Computed values

| Compound | Symmetry | Method | Remark | Electron band mass [m_0] |
|---|---|---|---|---|
| RbMg4P2As | P4/mmm | hybrid DFT (HSE06) | - | 0.37 |
| HfTiGe₂C₄ | #156 | DFT (PBEsol) | doubtful | 0.48 |
| Li₂ZrSe₃ | #12 | DFT (r2SCAN) | - | 0.54 |
| PoTeCl₂ | #12 | rVV10 | - | 0.18 |
| Ca2SeH2 | I4/mmm | DFT (LDA) | doubtful | 0.43 |
| Sc₃SbS₃ | #8 | hybrid DFT (HSE06) | - | 2.57 |
| CaAg2Se2 | P-3m1 | DFT (r2SCAN) | - | 0.14 |
| Rb₂NaTeH | #123 | DFT (PBEsol) | - | 0.40 |
| GeSnS₂Se₂ | #8 | GAM | doubtful | 0.51 |
| GdInO3 | R-3c | DFT (r2SCAN) | - | 0.41 |
| Y3Sc2InN6 | P3m1 | DFT (PBEsol) | - | 0.29 |
| Cs₂SeI₄ | #139 | DFT (r2SCAN) | - | 0.61 |
| Na₂MgSiTe₄ | #121 | DFT (r2SCAN) | - | 0.35 |
| AgCuZnTiSe₄ | #82 | HSE12 | - | 0.70 |
| LiYPtSn | #216 | rMS-RPBEl | - | 1.08 |
| LiAgHgSiSe₃Te | #1 | N12 | - | 0.13 |